Crystal; Space group; System; Theory; Density of states within about 0.2 eV of the Fermi energy [states/eV per atom]; Spin polarisation near the Fermi level [%]; Largest local spin magnetic moment μ_spin [μ_B]
Al1 Co5 Ta2; C222; +1.2% [100] uniaxial strain; optB86b-vdW; 0.964; -26.89; 0.907